Computed values

Na2HgBr2Cl2 (Cmmm) by SCAN (remark: doubtful: the cell and its end members may not have kept one structure) => ΔE_mix vs. Cmmm Na2HgBr4 and Cmmm Na2HgCl4 -14.55 meV/atom